Simulation summary

Calculations on a (10-10) slab of Ti2InN [P6_3/mmc, hexagonal] (film 10.6 angstroms in thickness) with r2SCAN meta-GGA yield a D(E) averaged from about 0.2 eV below to about 0.2 eV above E_F of 0.833 states/eV per atom.
Calculations on the (11-20) surface of Y2Ni2Se [R-3m] (7.8 Å film) with r2SCAN meta-GGA yield a D(E) averaged from about 0.2 eV below to about 0.2 eV above E_F of 0.594 states/eV per atom, a largest atomic spin magnetic moment of 0.122 μ_B and a spin polarization ratio near the Fermi energy of 6.01 %.